Relaxed structures from a DFT study of AlH(CH3O) adsorbed on Al-terminated D023-ZrAl3(110)

They can include metastable forms and reference structures, such as a clean host or a free molecule. Learned potentials proposed many of the starting structures, and made any amorphous part.

A slab (Al67CH4OZr18), relaxed in rev-vdW-DF2 with the first 48 atoms held:
91
Lattice="12.1265 0 0 -0.2084 12.1247 0 0 0 25" pbc="T T F"
Al 6.063 0 6
Al 0.993 1.01 6
Al 8.05 2.021 6
Al 2.979 3.031 6
Al 10.036 4.042 6
Al 4.966 5.052 6
Al -0.104 6.062 6
Al 6.952 7.073 6
Al 1.882 8.083 6
Al 8.938 9.094 6
Al 3.869 10.104 6
Al 10.925 11.114 6
Al 3.529 0.505 7.417
Zr 10.662 1.439 7.417
Zr 5.437 2.602 7.417
Al 0.444 3.537 7.417
Al 7.502 4.546 7.417
Zr 2.508 5.481 7.417
Zr 9.41 6.644 7.417
Al 4.416 7.579 7.417
Al 11.474 8.588 7.417
Zr 6.481 9.523 7.417
Zr 1.256 10.685 7.417
Al 8.389 11.62 7.417
Al 6.063 0 8.834
Al 0.993 1.01 8.834
Al 8.05 2.021 8.834
Al 2.979 3.031 8.834
Al 10.036 4.042 8.834
Al 4.966 5.052 8.834
Al -0.104 6.062 8.834
Al 6.952 7.073 8.834
Al 1.882 8.083 8.834
Al 8.938 9.094 8.834
Al 3.869 10.104 8.834
Al 10.925 11.114 8.834
Zr 3.451 0.581 10.25
Al 10.584 1.516 10.25
Al 5.515 2.525 10.25
Zr 0.522 3.46 10.25
Zr 7.423 4.623 10.25
Al 2.43 5.558 10.25
Al 9.488 6.567 10.25
Zr 4.495 7.502 10.25
Zr 11.396 8.665 10.25
Al 6.403 9.599 10.25
Al 1.334 10.608 10.25
Zr 8.467 11.543 10.25
Al 6.068 0.001 11.579
Al 8.048 2.011 11.625
Al 10.03 4.042 11.574
Al -0.104 6.065 11.584
Al 1.88 8.081 11.585
Al 3.869 10.102 11.585
Al 1.003 1.023 11.716
Al 2.965 3.02 11.716
Al 4.99 5.069 11.742
Al 6.939 7.06 11.722
Al 8.95 9.108 11.724
Al 10.906 11.103 11.723
Zr 9.42 6.643 13.05
Zr 10.66 1.457 13.055
Zr 5.446 2.565 13.051
Zr 2.512 5.479 13.061
Zr 6.47 9.524 13.061
Zr 1.256 10.673 13.051
Al 7.476 4.574 13.326
Al 3.431 0.562 13.366
Al 0.505 3.484 13.378
Al 4.487 7.51 13.41
Al 11.407 8.655 13.422
Al 8.421 11.603 13.416
Al 10.087 4.065 14.214
Al -0.095 6.071 14.236
Al 1.884 8.079 14.238
Al 3.853 10.091 14.239
Al 5.799 12.081 14.216
Al 8.155 2.07 14.389
Al 0.995 1.025 14.546
Al 2.943 3.049 14.541
Al 8.942 9.115 14.548
Al 10.901 11.115 14.546
Al 4.978 5.038 14.59
Al 6.945 7.028 14.555
Al 5.71 2.381 15.835
O 7.54 2.245 16.161
H 5.031 2.253 17.283
C 8.294 2.552 17.348
H 8.663 3.589 17.302
H 9.147 1.863 17.425
H 7.638 2.434 18.222

A slab (Al67CH4OZr18), relaxed in rev-vdW-DF2 with the first 48 atoms held:
91
Lattice="12.1265 0 0 -0.2084 12.1247 0 0 0 25" pbc="T T F"
Al 6.063 0 6
Al 0.993 1.01 6
Al 8.05 2.021 6
Al 2.979 3.031 6
Al 10.036 4.042 6
Al 4.966 5.052 6
Al -0.104 6.062 6
Al 6.952 7.073 6
Al 1.882 8.083 6
Al 8.938 9.094 6
Al 3.869 10.104 6
Al 10.925 11.114 6
Al 3.529 0.505 7.417
Zr 10.662 1.439 7.417
Zr 5.437 2.602 7.417
Al 0.444 3.537 7.417
Al 7.502 4.546 7.417
Zr 2.508 5.481 7.417
Zr 9.41 6.644 7.417
Al 4.416 7.579 7.417
Al 11.474 8.588 7.417
Zr 6.481 9.523 7.417
Zr 1.256 10.685 7.417
Al 8.389 11.62 7.417
Al 6.063 0 8.834
Al 0.993 1.01 8.834
Al 8.05 2.021 8.834
Al 2.979 3.031 8.834
Al 10.036 4.042 8.834
Al 4.966 5.052 8.834
Al -0.104 6.062 8.834
Al 6.952 7.073 8.834
Al 1.882 8.083 8.834
Al 8.938 9.094 8.834
Al 3.869 10.104 8.834
Al 10.925 11.114 8.834
Zr 3.451 0.581 10.25
Al 10.584 1.516 10.25
Al 5.515 2.525 10.25
Zr 0.522 3.46 10.25
Zr 7.423 4.623 10.25
Al 2.43 5.558 10.25
Al 9.488 6.567 10.25
Zr 4.495 7.502 10.25
Zr 11.396 8.665 10.25
Al 6.403 9.599 10.25
Al 1.334 10.608 10.25
Zr 8.467 11.543 10.25
Al 6.068 0.001 11.579
Al 8.048 2.011 11.625
Al 10.03 4.042 11.574
Al -0.104 6.065 11.584
Al 1.88 8.081 11.585
Al 3.869 10.102 11.585
Al 1.003 1.023 11.716
Al 2.965 3.02 11.716
Al 4.99 5.069 11.742
Al 6.939 7.06 11.722
Al 8.95 9.108 11.724
Al 10.906 11.103 11.723
Zr 9.42 6.643 13.05
Zr 10.66 1.457 13.056
Zr 5.446 2.565 13.051
Zr 2.512 5.479 13.061
Zr 6.47 9.524 13.061
Zr 1.256 10.673 13.051
Al 7.476 4.574 13.326
Al 3.431 0.562 13.366
Al 0.505 3.484 13.378
Al 4.487 7.51 13.41
Al 11.407 8.655 13.422
Al 8.421 11.603 13.416
Al 10.087 4.065 14.214
Al -0.095 6.071 14.236
Al 1.884 8.079 14.239
Al 3.854 10.091 14.239
Al 5.8 12.081 14.216
Al 8.155 2.07 14.389
Al 0.995 1.025 14.546
Al 2.943 3.049 14.541
Al 8.942 9.115 14.548
Al 10.902 11.115 14.546
Al 4.978 5.038 14.59
Al 6.945 7.028 14.555
Al 5.711 2.382 15.835
O 7.541 2.245 16.161
H 5.031 2.254 17.283
C 8.293 2.564 17.346
H 8.659 3.602 17.293
H 9.149 1.879 17.427
H 7.639 2.449 18.221

A slab (Al67CH4OZr18), relaxed in rev-vdW-DF2 with the first 48 atoms held:
91
Lattice="12.1265 0 0 -0.2084 12.1247 0 0 0 25" pbc="T T F"
Al 6.063 0 6
Al 0.993 1.01 6
Al 8.05 2.021 6
Al 2.979 3.031 6
Al 10.036 4.042 6
Al 4.966 5.052 6
Al -0.104 6.062 6
Al 6.952 7.073 6
Al 1.882 8.083 6
Al 8.938 9.094 6
Al 3.869 10.104 6
Al 10.925 11.114 6
Al 3.529 0.505 7.417
Zr 10.662 1.439 7.417
Zr 5.437 2.602 7.417
Al 0.444 3.537 7.417
Al 7.502 4.546 7.417
Zr 2.508 5.481 7.417
Zr 9.41 6.644 7.417
Al 4.416 7.579 7.417
Al 11.474 8.588 7.417
Zr 6.481 9.523 7.417
Zr 1.256 10.685 7.417
Al 8.389 11.62 7.417
Al 6.063 0 8.834
Al 0.993 1.01 8.834
Al 8.05 2.021 8.834
Al 2.979 3.031 8.834
Al 10.036 4.042 8.834
Al 4.966 5.052 8.834
Al -0.104 6.062 8.834
Al 6.952 7.073 8.834
Al 1.882 8.083 8.834
Al 8.938 9.094 8.834
Al 3.869 10.104 8.834
Al 10.925 11.114 8.834
Zr 3.451 0.581 10.25
Al 10.584 1.516 10.25
Al 5.515 2.525 10.25
Zr 0.522 3.46 10.25
Zr 7.423 4.623 10.25
Al 2.43 5.558 10.25
Al 9.488 6.567 10.25
Zr 4.495 7.502 10.25
Zr 11.396 8.665 10.25
Al 6.403 9.599 10.25
Al 1.334 10.608 10.25
Zr 8.467 11.543 10.25
Al 8.055 2.02 11.586
Al 10.039 4.049 11.6
Al -0.104 6.05 11.568
Al 1.872 8.086 11.585
Al 3.868 10.106 11.589
Al 5.854 12.121 11.586
Al 1.005 1.027 11.726
Al 2.961 3.012 11.721
Al 4.968 5.053 11.7
Al 6.941 7.061 11.719
Al 8.954 9.115 11.73
Al 10.914 11.109 11.718
Zr 5.445 2.583 13.044
Zr 2.493 5.491 13.045
Zr 1.271 10.685 13.049
Zr 10.653 1.457 13.06
Zr 9.43 6.642 13.059
Zr 6.48 9.519 13.07
Al 11.43 8.669 13.348
Al 3.466 0.566 13.409
Al 0.495 3.489 13.425
Al 7.409 4.629 13.356
Al 8.445 11.582 13.385
Al 4.482 7.507 13.454
Al 8.042 2.03 14.242
Al -0.065 6.086 14.208
Al 1.892 8.096 14.237
Al 3.873 10.105 14.242
Al 5.855 12.116 14.242
Al 10.013 4.033 14.255
Al 1.004 1.024 14.549
Al 2.966 3.015 14.541
Al 4.942 5.026 14.49
Al 8.938 9.144 14.533
Al 10.913 11.102 14.54
Al 6.914 7.088 14.652
Al 9.419 6.594 15.862
O 7.629 6.689 16.36
H 10.227 6.522 17.245
H 6.336 5.58 17.56
C 6.959 6.486 17.614
H 6.323 7.355 17.837
H 7.713 6.368 18.405

A slab (Al67CH4OZr18), relaxed in rev-vdW-DF2 with the first 48 atoms held:
91
Lattice="12.1265 0 0 -0.2084 12.1247 0 0 0 25" pbc="T T F"
Al 6.063 0 6
Al 0.993 1.01 6
Al 8.05 2.021 6
Al 2.979 3.031 6
Al 10.036 4.042 6
Al 4.966 5.052 6
Al -0.104 6.062 6
Al 6.952 7.073 6
Al 1.882 8.083 6
Al 8.938 9.094 6
Al 3.869 10.104 6
Al 10.925 11.114 6
Al 3.529 0.505 7.417
Zr 10.662 1.439 7.417
Zr 5.437 2.602 7.417
Al 0.444 3.537 7.417
Al 7.502 4.546 7.417
Zr 2.508 5.481 7.417
Zr 9.41 6.644 7.417
Al 4.416 7.579 7.417
Al 11.474 8.588 7.417
Zr 6.481 9.523 7.417
Zr 1.256 10.685 7.417
Al 8.389 11.62 7.417
Al 6.063 0 8.834
Al 0.993 1.01 8.834
Al 8.05 2.021 8.834
Al 2.979 3.031 8.834
Al 10.036 4.042 8.834
Al 4.966 5.052 8.834
Al -0.104 6.062 8.834
Al 6.952 7.073 8.834
Al 1.882 8.083 8.834
Al 8.938 9.094 8.834
Al 3.869 10.104 8.834
Al 10.925 11.114 8.834
Zr 3.451 0.581 10.25
Al 10.584 1.516 10.25
Al 5.515 2.525 10.25
Zr 0.522 3.46 10.25
Zr 7.423 4.623 10.25
Al 2.43 5.558 10.25
Al 9.488 6.567 10.25
Zr 4.495 7.502 10.25
Zr 11.396 8.665 10.25
Al 6.403 9.599 10.25
Al 1.334 10.608 10.25
Zr 8.467 11.543 10.25
Al 6.069 0 11.574
Al 8.051 2.03 11.626
Al 10.031 4.04 11.58
Al -0.105 6.064 11.585
Al 1.884 8.085 11.585
Al 3.868 10.102 11.584
Al 1.008 1.021 11.716
Al 2.97 3.018 11.716
Al 4.985 5.063 11.723
Al 6.941 7.058 11.724
Al 8.952 9.106 11.722
Al 10.901 11.098 11.742
Zr 6.471 9.523 13.05
Zr 10.653 1.476 13.05
Zr 5.439 2.584 13.056
Zr 2.509 5.493 13.051
Zr 9.421 6.642 13.061
Zr 1.252 10.687 13.061
Al 8.414 11.592 13.325
Al 3.468 0.557 13.378
Al 0.542 3.48 13.365
Al 7.47 4.563 13.417
Al 4.484 7.511 13.422
Al 11.404 8.656 13.41
Al 10.091 4.085 14.217
Al -0.089 6.075 14.239
Al 1.88 8.087 14.238
Al 3.859 10.095 14.236
Al 5.803 12.101 14.214
Al 7.945 1.971 14.39
Al 1.029 0.992 14.541
Al 2.978 3.016 14.546
Al 4.989 5.051 14.547
Al 6.949 7.051 14.548
Al 8.946 9.138 14.555
Al 10.913 11.128 14.59
Al 10.39 1.659 15.836
O 8.56 1.791 16.161
H 7.466 0.416 17.294
C 7.811 1.461 17.345
H 11.069 1.787 17.284
H 6.943 2.13 17.424
H 8.462 1.59 18.221

A slab (Al67CH4OZr18), relaxed in rev-vdW-DF2 with the first 48 atoms held:
91
Lattice="12.1265 0 0 -0.2084 12.1247 0 0 0 25" pbc="T T F"
Al 6.063 0 6
Al 0.993 1.01 6
Al 8.05 2.021 6
Al 2.979 3.031 6
Al 10.036 4.042 6
Al 4.966 5.052 6
Al -0.104 6.062 6
Al 6.952 7.073 6
Al 1.882 8.083 6
Al 8.938 9.094 6
Al 3.869 10.104 6
Al 10.925 11.114 6
Al 3.529 0.505 7.417
Zr 10.662 1.439 7.417
Zr 5.437 2.602 7.417
Al 0.444 3.537 7.417
Al 7.502 4.546 7.417
Zr 2.508 5.481 7.417
Zr 9.41 6.644 7.417
Al 4.416 7.579 7.417
Al 11.474 8.588 7.417
Zr 6.481 9.523 7.417
Zr 1.256 10.685 7.417
Al 8.389 11.62 7.417
Al 6.063 0 8.834
Al 0.993 1.01 8.834
Al 8.05 2.021 8.834
Al 2.979 3.031 8.834
Al 10.036 4.042 8.834
Al 4.966 5.052 8.834
Al -0.104 6.062 8.834
Al 6.952 7.073 8.834
Al 1.882 8.083 8.834
Al 8.938 9.094 8.834
Al 3.869 10.104 8.834
Al 10.925 11.114 8.834
Zr 3.451 0.581 10.25
Al 10.584 1.516 10.25
Al 5.515 2.525 10.25
Zr 0.522 3.46 10.25
Zr 7.423 4.623 10.25
Al 2.43 5.558 10.25
Al 9.488 6.567 10.25
Zr 4.495 7.502 10.25
Zr 11.396 8.665 10.25
Al 6.403 9.599 10.25
Al 1.334 10.608 10.25
Zr 8.467 11.543 10.25
Al 6.054 0.003 11.585
Al 8.05 2.023 11.589
Al 10.035 4.038 11.586
Al -0.099 6.061 11.586
Al 1.885 8.091 11.6
Al 3.869 10.092 11.568
Al 1.009 1.032 11.73
Al 2.968 3.026 11.718
Al 4.978 5.069 11.726
Al 6.934 7.053 11.721
Al 8.94 9.095 11.699
Al 10.914 11.102 11.72
Zr 5.452 2.602 13.048
Zr 9.417 6.624 13.044
Zr 6.466 9.532 13.045
Zr 10.661 1.436 13.07
Zr 2.499 5.499 13.061
Zr 1.277 10.684 13.058
Al 3.485 0.586 13.348
Al 0.499 3.498 13.386
Al 7.439 4.608 13.409
Al 4.468 7.531 13.425
Al 11.382 8.671 13.356
Al 8.455 11.549 13.455
Al 6.073 0.013 14.237
Al 8.055 2.022 14.242
Al 10.036 4.032 14.242
Al 12.015 6.072 14.242
Al 3.908 10.128 14.208
Al 1.859 8.075 14.255
Al 0.993 1.06 14.533
Al 2.967 3.019 14.54
Al 4.977 5.066 14.549
Al 6.939 7.057 14.541
Al 8.915 9.068 14.49
Al 10.887 11.129 14.653
Al 1.267 10.636 15.862
O 11.604 10.729 16.36
H 2.078 10.559 17.243
H 10.363 9.523 17.522
C 10.933 10.461 17.601
H 10.246 11.289 17.834
H 11.684 10.37 18.399
